Simulation summary

- BaScAuS3(010) slab [P21/m, no. 11], 9.8 Å film: DFT (LDA) E_vac − E_VBM 5.2 eV